First-principles data

Crystal, Symmetry, System, Method, Remark, Result
Cd₃S₂Se, "P3̄m1, no. 164", "+1.5% biaxial strain in the (10-10) plane, other dimensions held", PET-OMat-S (machine-learned potential), -, "energy relative to the unstrained cell 4.444 meV/atom; mean in-plane stress, positive in tension 2.094 GPa"
Co₂GaAl, "P4/mmm, no. 123", -, PET-OMat-S (machine-learned potential), without LO-TO splitting, top optical phonon 348 cm⁻¹